Calculated properties

| Formula | Symmetry | Method | Remark | Maximum eigenvalue of the hole effective-mass tensor [mₑ] |
|---|---|---|---|---|
| CuMg2IBr4 | P21/m | r2SCAN+rVV10 | or more | 50 |